Within PBEsol+DMFT, Ni10SnSi (C2/m) is found to have a maximum PM-phase persistent d-shell moment of 0.183 μB, a largest instantaneous d-shell moment m_inst of 1.017 μB and a mass enhancement m*/m of 1.755.

ScRuP (P-62m) was studied in PBEsol+DMFT, where its maximum PM-phase persistent d-shell moment equals 0.073 μB, its largest instantaneous d-shell moment m_inst equals 1.443 μB and its mass enhancement m*/m equals 1.084.

Within PBEsol+DMFT, L10 manganese aluminum ((110)-plane biaxial strain: -1.6%) is found to have a maximum PM-phase persistent d-shell moment of 2.437 μB and a largest instantaneous d-shell moment m_inst of 2.879 μB.

Within PBEsol+DMFT, monoclinic Zr6Ni2ON (C2/m) is found to have a maximum PM-phase persistent d-shell moment of 0.049 μB, a largest instantaneous d-shell moment m_inst of 1.060 μB and a mass enhancement m*/m of 1.060.

tetragonal calcium rhodium cobalt phosphide (CaRhCoP2) (I-4m2) was studied in PBEsol+DMFT, where its maximum PM-phase persistent d-shell moment equals 0.459 μB, its largest instantaneous d-shell moment m_inst equals 1.429 μB and its mass enhancement m*/m equals 1.579.

cubic MnGa4 intermetallic (Im-3m) ((111)-plane biaxial strain: -1%) was studied in PBEsol+DMFT, where its maximum PM-phase persistent d-shell moment equals 0.642 μB, its largest instantaneous d-shell moment m_inst equals 1.994 μB and its mass enhancement m*/m equals 1.667.

VRh3 (R-3m) was studied in PBEsol+DMFT, where its maximum PM-phase persistent d-shell moment equals 0.148 μB, its largest instantaneous d-shell moment m_inst equals 1.857 μB and its mass enhancement m*/m equals 1.200.

rhombohedral LaYCoNiSe6 (R3) was studied in PBEsol+DMFT, where its maximum PM-phase persistent d-shell moment equals 0.416 μB, its largest instantaneous d-shell moment m_inst equals 1.433 μB and its mass enhancement m*/m equals 1.497.

Within PBEsol+DMFT, trigonal hafnium titanium telluride (Hf2TiTe6) (P-3m1) ((0001)-plane biaxial strain: -1%) is found to have a maximum PM-phase persistent d-shell moment of 0.118 μB, a largest instantaneous d-shell moment m_inst of 1.529 μB and a mass enhancement m*/m of 1.084.

RuO2 (P42/mnm) was studied in PBEsol+DMFT, where its maximum PM-phase persistent d-shell moment equals 0.695 μB, its largest instantaneous d-shell moment m_inst equals 1.672 μB and its mass enhancement m*/m equals 1.722.

Within PBEsol+DMFT, AgCoP (F-43m) is found to have a maximum PM-phase persistent d-shell moment of 0.656 μB, a largest instantaneous d-shell moment m_inst of 1.567 μB and a mass enhancement m*/m of 1.941.

orthorhombic CuGeO3 (Pmma) (-1.5% uniaxial strain along [010]) was studied in PBEsol+DMFT (remark: not the ground state), where its maximum PM-phase persistent d-shell moment equals 0.858 μB and its largest instantaneous d-shell moment m_inst equals 0.938 μB.

tetragonal W2NbIr intermetallic (P42/mmc) was studied in PBEsol+DMFT, where its maximum PM-phase persistent d-shell moment equals 0.095 μB, its largest instantaneous d-shell moment m_inst equals 1.706 μB and its mass enhancement m*/m equals 1.022.

Within PBEsol+DMFT, tetragonal silver nickel vanadium sulfide (AgNi2VS4) (P-42m) (+2.4% axial strain in the [110] direction) is found to have a maximum PM-phase persistent d-shell moment of 0.455 μB, a largest instantaneous d-shell moment m_inst of 1.764 μB and a mass enhancement m*/m of 1.972.

Within PBEsol+DMFT, hexagonal titanium monoselenide (TiSe) (P-6m2) is found to have a maximum PM-phase persistent d-shell moment of 0.071 μB, a largest instantaneous d-shell moment m_inst of 1.615 μB and a mass enhancement m*/m of 1.285.

monoclinic MoW3 intermetallic (P2/m) was studied in PBEsol+DMFT, where its maximum PM-phase persistent d-shell moment equals 0.000 μB, its largest instantaneous d-shell moment m_inst equals 1.723 μB and its mass enhancement m*/m equals 1.026.